Within r2SCAN+rVV10, Nb2RhS6 (niobium rhodium sulfide) (space group C2/m) (remark: metallic, and in good metals electrons carry most of the heat) is found to have a bulk modulus divided by modulus of rigidity of 1.62, a compressional wave velocity of 4.40 km s⁻¹, a shear sound velocity of 2.56 km s⁻¹, a Debye sound velocity vD of 2.84 km s⁻¹, a Debye temperature (ΘD) of 316 K and a minimal lattice thermal conductivity (k_min) of 0.74 W/(m K).
Cu1 O6 Sb1 Te1 (space group P-31c) was studied in r2SCAN+U, where its CIELAB lightness L* equals 44, its CIELAB red-green coordinate a* equals 5, its color parameter b* equals 7 and its CIE 1976 a,b chroma equals 8.
Within r²SCAN, the Sr-Pd-Cu compound SrPdCu4 (space group F-43m) is found to have a CIELAB lightness L* of 80, a CIELAB red-green coordinate a* of 3, a color parameter b* of 3 and a CIE 1976 a,b chroma of 4.
La2Rh8As (lanthanum rhodium arsenide) (space group Amm2) was studied in r²SCAN, where its ΔEf equals -0.5 eV atom⁻¹.
HfTi2N3 (hafnium titanium nitride) (space group Immm) was studied in r²SCAN (remark: metallic, and in good metals electrons carry most of the heat), where its Wiedemann–Franz electronic thermal conductivity at 300 K equals 32 W/(m K), its bulk modulus divided by modulus of rigidity equals 1.57, its compressional wave velocity equals 7.81 km s⁻¹, its shear sound velocity equals 4.58 km s⁻¹, its Debye sound velocity vD equals 5.08 km s⁻¹, its Debye temperature (ΘD) equals 695 K and its minimal lattice thermal conductivity (k_min) equals 2.0 W/(m K).
Cu3InSe4 (space group I-42m) was studied in r²SCAN, where its Cu 3d partial density of states at the Fermi level per eV per Cu atom equals 0.72, its In 5s partial density of states at the Fermi level per eV per In atom equals 0.018, its In 5p partial density of states at the Fermi level per eV per In atom equals 0.087 and its Se 4p partial density of states at the Fermi level per eV per Se atom equals 0.82.
RbLiPaBr6 (rubidium lithium protactinium bromide) (space group P-31c) was studied in r2SCAN+rVV10, where its convex hull distance ΔE_hull equals 28 meV per atom, its cohesive energy equals 3.80 eV atom⁻¹, its ρ_calc equals 4.08 g/cc and its spin-orbit-corrected formation energy per atom equals -1.776 eV atom⁻¹.
Within r²SCAN, Sc2AuZn (space group P4/mmm) is found to have a modulus of elasticity in shear of 53.7 GPa, a Young's modulus E of 137 GPa, a Poisson ratio (ν) of 0.27, a ρ_calc of 7.75 g/cc, a bulk modulus (K) of 100 GPa and a universal elastic anisotropy (AU) of 0.56.
Within r²SCAN, SrNiAs (strontium nickel arsenide) (space group P63/mmc) is found to have a R(450 nm) of 26 %, a R(550 nm) of 45 %, a R(633 nm) of 43 % and a R(650 nm) of 45 %.
Within r2SCAN+rVV10, CsSmCdSe3 (space group Cmcm) is found to have an occupied Se 4p band center relative to the valence band maximum of -1.55 eV.
Within r²SCAN, the La-Ru-Ag compound La4Ru2Ag3 (space group C2/c) is found to have a Ru-site Vzz of -10.6 ×10²¹ V/m², a Ru quadrupolar asymmetry parameter ηQ of 0.52, a magnitude of the Ru quadrupole coupling constant of 118 MHz and a position of the highest-frequency peak in the ruthenium NQR spectrum of 33.7 MHz.
Within HSE, Ca2CoNb2O8 (calcium cobalt niobium oxide) (space group C2/c) is found to have a calculated band gap of 4.0 eV.
Within r²SCAN, SrPbMo2O8 (strontium lead molybdenum oxide) (space group I-4m2) is found to have a convex hull distance ΔE_hull of 41 meV per atom, a cohesive energy of 5.55 eV atom⁻¹, a ρ_calc of 5.02 g/cc and a spin-orbit-corrected formation energy per atom of -2.300 eV atom⁻¹.
the Fe-Ir compound FeIr2 (space group C2/m) was studied in r²SCAN, where its average net Bader charge per Fe atom equals 0.75 e and its average net Bader charge per Ir atom equals -0.37 e.
Within r²SCAN, NiZr2S4 (nickel zirconium sulfide) (space group Fd-3m) is found to have an average net Bader charge per Ni atom of 0.53 e, an average net Bader charge per Zr atom of 2.05 e and an average net Bader charge per S atom of -1.16 e.
Cr1 O8 P2 V1 (space group P1) was studied in r2SCAN+U, where its electron effective mass m* equals 18.00 m_e.
Within r2SCAN+rVV10, C1 La5 Te4 (space group I4) is found to have an interband part of Im ε(ω) at a photon energy of 3 eV of 5.0 and an interband part of Im ε(ω) at a photon energy of 5 eV of 9.5.
the La-Ru-Ir compound La4RuIr (space group C2/c) was studied in r²SCAN, where its ΔEf equals -0.5 eV atom⁻¹.
the Ga-Bi compound GaBi (space group P4/nmm) was studied in r2SCAN+rVV10, where its mean energy of the filled bismuth 6p states measured from the Fermi level equals -2.76 eV.
Mn2Pd9Te (manganese palladium telluride) (space group P4/mmm) was studied in r²SCAN, where its net magnetization equals 0.9 μB/atom.
Within r²SCAN, As2 Pd6 Sb1 (space group C2/m) is found to have a DOS(EF) of 0.43 per eV per atom.
the V-Fe-Ni-Ga compound VFeNiGa (space group I-4m2) was studied in r2SCAN with spin–orbit coupling, where its MAE density equals -0.49 MJ/m³ and its E_MAE equals -0.15 meV per magnetic atom.
Within r²SCAN, Cu3 Ga2 O18 Se6 (space group P21/c) is found to have a ΔEf of -1.0 eV atom⁻¹.
Within r²SCAN, B4 Fe2 Ir1 Rh2 Y2 (space group Fmmm) is found to have a net magnetization of 0.0 μB/atom.